Task: estimate the optB86b-vdW result for rhombohedral WS<sub>2</sub> (uniaxial strain ∥ [1-100]: -2.4%).
Answer: energy relative to the unstrained cell 7.888 meV/atom and uniaxial stress, positive in tension -5.842 GPa

Q: What does LDA give for NiCu<sub>2</sub> (P-3m1)?
A: The density of states within about 0.2 eV of the Fermi level is 0.559 states/eV per atom and the mean Fermi velocity is 4.981 10⁵ m/s.

Q: What does GGA-PBEsol give for Ti<sub>2</sub>V<sub>3</sub>Cu (R-3m)?
A: The bulk modulus is 165 GPa.

Q: What does r²SCAN+D3(BJ) give for double perovskite LiLa<sub>2</sub>NbO<sub>6</sub> ((001) biaxial strain, ε = +1%)?
A: The energy relative to the unstrained cell is 1.339 meV/atom and the mean in-plane stress, positive in tension is 1.663 GPa.

Q: What does r²SCAN give for TaWMo2C4 (P2/m)?
A: The energy of formation is -0.07 eV per atom.

Q: What does r²SCAN give for Cd2HgBe2Se5 (R3m) (on the lattice of Cd2HgBe2S5)?
A: The lowest optical phonon at the zone centre (negative if imaginary) is -26.60 cm⁻¹.

Task: estimate the GGA-PBEsol result for In<sub>5</sub>P<sub>2</sub>As<sub>2</sub>Sb (Imm2).
Answer: energy of formation -0.14 eV per atom

Task: estimate the optPBE-vdW result for RuAl5 (Pmmm).
Answer: lowest optical phonon at the zone centre (negative if imaginary) 125.2 cm⁻¹

Task: estimate the rVV10 result for SnGe<sub>3</sub>Se<sub>2</sub>STe (Pm) (remark: doubtful).
Answer: mean electron mass 0.23 electron masses

Task: estimate the r²SCAN+SOC result for TiHf<sub>2</sub>Ga (P4/mmm) (remark: doubtful).
Answer: mean Fermi velocity 2.436 10⁵ m/s

Q: What does GGA-PBEsol give for Pd5In2Cu (I4/mmm)?
A: The elastic constant C44 is 84.21 GPa, the Poisson's ratio (Hill average) is 0.345, the longitudinal speed of sound in a polycrystal is 4.681 km/s, the transverse speed of sound in a polycrystal is 2.279 km/s and the elastic Debye temperature is 306.9 K.

Task: estimate the GGA-PBEsol result for Na2PbI4 (Cmmm) (remark: doubtful).
Answer: hole mass (harmonic mean over directions) 0.959 m_e

Task: estimate the PBEsol+D3(BJ) result for SrCa<sub>3</sub>Sn<sub>2</sub>O<sub>8</sub> (Pm).
Answer: energy of formation -2.72 eV per atom

Task: estimate the GGA-PBEsol result for IrCuAl<sub>2</sub> (Cmme).
Answer: energy of formation -0.66 eV per atom

Q: What does r²SCAN+D3(BJ) give for ordered AlP<sub>0.6</sub>Sb<sub>0.4</sub> (R3m)?
A: The hole mass (harmonic mean over directions) is 0.301 m_e.

Task: estimate the Stillinger-Weber (force field) result for HgZn<sub>4</sub>Se<sub>2</sub>Te<sub>3</sub> (R3m) (uniaxial strain ∥ [11-20]: +2.4%).
Answer: lowest optical phonon at the zone centre (negative if imaginary) 28.61 cm⁻¹